MgAu3In2 (P-3m1)
functional: rMS-RPBEl
near-Fermi-level density of states (DOS, window half-width ≈ 0.2 eV): 0.298 states/eV per atom

In2ZnIr (P6_3/mmc)
functional: HSEsol
near-Fermi-level density of states (DOS, window half-width ≈ 0.2 eV): 0.183 states/eV per atom

AlCuPtZr (F-43m)
functional: hybrid DFT (HSE06)
near-Fermi-level density of states (DOS, window half-width ≈ 0.2 eV): 0.199 states/eV per atom
mean carrier speed at the Fermi energy: 4.120 10⁵ m/s
Voigt–Reuss–Hill shear modulus: 36.45 GPa
aggregate Young's modulus Y (VRH): 101.8 GPa
C11: 196.6 GPa
C12: 148.3 GPa

MnCo2AuN (P4/mmm)
functional: DFT (r2SCAN)
near-Fermi-level density of states (DOS, window half-width ≈ 0.2 eV): 0.484 states/eV per atom
spin polarization P close to the Fermi level: -56.49 %
maximum site-projected spin moment: 3.378 μB

iron monosulfide (P4/nmm), -1% strain applied along the [100] axis
functional: DFT (r2SCAN)
near-Fermi-level density of states (DOS, window half-width ≈ 0.2 eV): 0.452 states/eV per atom
mean carrier speed at the Fermi energy: 3.544 10⁵ m/s

Zr2CSn (R-3m)
functional: DFT (LDA)
near-Fermi-level density of states (DOS, window half-width ≈ 0.2 eV): 0.521 states/eV per atom
mean carrier speed at the Fermi energy: 4.841 10⁵ m/s

IrLaSb (I4_1md)
functional: DFT (r2SCAN)
near-Fermi-level density of states (DOS, window half-width ≈ 0.2 eV): 0.445 states/eV per atom
Drude plasma energy ħω_p averaged over directions: 2.720 eV
free-carrier plasma energy in the ab plane: 2.994 eV
intraband plasma frequency ω_p (E ∥ c): 2.067 eV
orientation-averaged ρλ product: 27.74 10⁻¹⁶ Ω m²
product of resistivity and electron mean free path in the ab plane: 23.84 10⁻¹⁶ Ω m²

ScTi2InC (P4/mmm)
functional: SCAN
near-Fermi-level density of states (DOS, window half-width ≈ 0.2 eV): 0.646 states/eV per atom

germanium monophosphide (R3m)
functional: DFT (LDA)
near-Fermi-level density of states (DOS, window half-width ≈ 0.2 eV): 0.060 states/eV per atom

TiNbVBi (I4/mmm), -0.5% biaxial strain in the (100) plane
functional: DFT (PBEsol)
near-Fermi-level density of states (DOS, window half-width ≈ 0.2 eV): 0.755 states/eV per atom
ΔE vs. the undeformed cell: 0.709 meV atom⁻¹
mean in-plane normal stress in the tension-positive convention: -1.231 GPa

NiNb (P4/mmm)
functional: SOGGA11
near-Fermi-level density of states (DOS, window half-width ≈ 0.2 eV): 0.919 states/eV per atom
mean carrier speed at the Fermi energy: 4.306 10⁵ m/s
C11: 269.5 GPa
C12: 109.7 GPa
C13: 116.9 GPa
C33: 250.1 GPa

GaMn2Y2 (Cmmm)
functional: DFT (LDA)
near-Fermi-level density of states (DOS, window half-width ≈ 0.2 eV): 0.875 states/eV per atom

SnMgAg (I4mm), keeping the AgInSn lattice
functional: BEEF-vdW
near-Fermi-level density of states (DOS, window half-width ≈ 0.2 eV): 0.417 states/eV per atom

AgSrO2 (P4/mmm)
functional: DFT (PBEsol)
near-Fermi-level density of states (DOS, window half-width ≈ 0.2 eV): 0.157 states/eV per atom
mean carrier speed at the Fermi energy: 8.139 10⁵ m/s
Voigt–Reuss–Hill shear modulus: 53.44 GPa
aggregate Young's modulus Y (VRH): 137.4 GPa
C11: 282.0 GPa
C12: 114.8 GPa

AgY2 (I4/mcm)
functional: rev-vdW-DF2
near-Fermi-level density of states (DOS, window half-width ≈ 0.2 eV): 1.904 states/eV per atom

MgCu5 (Cmmm), on the lattice of MgNi5
functional: DFT (LDA)
near-Fermi-level density of states (DOS, window half-width ≈ 0.2 eV): 0.286 states/eV per atom

SnLaZn (I4/mmm), keeping the MgLaSn lattice
functional: DFT (r2SCAN)
remark: doubtful: the average over energy may be far from the value at the Fermi level itself, and can even change the other way
near-Fermi-level density of states (DOS, window half-width ≈ 0.2 eV): 0.396 states/eV per atom

AlCuMo (P4/nmm)
functional: AM05
near-Fermi-level density of states (DOS, window half-width ≈ 0.2 eV): 0.401 states/eV per atom

IrRuBaAs2 (I-4m2)
functional: DFT (LDA)
near-Fermi-level density of states (DOS, window half-width ≈ 0.2 eV): 0.479 states/eV per atom

1T-ZrTe2 (P-3m1), +4.5% uniaxial strain along [1-100], other dimensions held
functional: MS0
near-Fermi-level density of states (DOS, window half-width ≈ 0.2 eV): 0.195 states/eV per atom
mean carrier speed at the Fermi energy: 3.472 10⁵ m/s

Al2NiRh (Pmma)
functional: DFT (r2SCAN)
near-Fermi-level density of states (DOS, window half-width ≈ 0.2 eV): 0.414 states/eV per atom
ΔE relative to P4/mmm: 2.83 meV atom⁻¹

AlGa2PBi2 (I-4m2)
functional: hybrid DFT (HSE06)
near-Fermi-level density of states (DOS, window half-width ≈ 0.2 eV): 0.008 states/eV per atom

NiMoNb2 (P4/mmm)
functional: M06-SX
near-Fermi-level density of states (DOS, window half-width ≈ 0.2 eV): 0.504 states/eV per atom
mean carrier speed at the Fermi energy: 5.426 10⁵ m/s

ordered SnCdS0.5TeSe0.5 (Pm), keeping the Sn2Ge2STe2Se lattice
functional: hybrid DFT (HSE06)
near-Fermi-level density of states (DOS, window half-width ≈ 0.2 eV): 0.070 states/eV per atom